Simulation summary

PET-OMAD-S (machine-learned potential) run on TiW₂ (#139), (001)-oriented surface, slab thickness = 19.0 Å finished: surface energy = 4.5 J/m²
HSE12s run on MoCu₅ (#123), (110)-oriented surface, slab thickness = 3.6 Å (remark: doubtful: it includes the strain energy of another functional's geometry) finished: surface energy = 1.5 J/m²